[HSE06@PBE] SrBa2O3 [P-3m1, trigonal], pressure: 4 GPa: computed band gap = 3.82 eV
[DFT-PBE] Co6Lu3Si2 [Im-3m, cubic]: magnetic moment = 0.38 μB per atom
[r2SCAN+D3(BJ)] TiCl4 [P2/c, monoclinic], using the HfCl4 cell parameters: mean distance to the nearest neighbour = 2.265 Å, mean distance from the Ti site to its 6 nearest neighbours = 2.378 Å
[DFT-PBEsol] VTa2N3 [P-6, hexagonal], -1.5% equibiaxial strain in (0001): energy relative to the unstrained cell = 10.38 meV/atom, mean in-plane stress, positive in tension = -10.70 GPa
[r2SCAN+D4] LiBiO2 [P4mm]: formation energy = -1.56 eV per atom
[DFT-PBE] TiS2, atomically thin sheet, using the HfS2 cell parameters: computed smallest direct gap = 0.613 eV
[DFT-PBEsol] rock-salt SnSb [Fm-3m, cubic], (001) plane strained biaxially by +2.4%, remaining dimensions unchanged: mean distance to the nearest neighbour = 3.045 Å, shortest distance from Sn to its first shell of neighbours = 3.045 Å, longest distance from Sn to its first shell of neighbours = 3.118 Å
[PET-OMat-S (machine-learned potential)] PtNi3Si4 [Pm], -1.6% biaxial strain in the (001) plane: volume = 12.8 Å³ per atom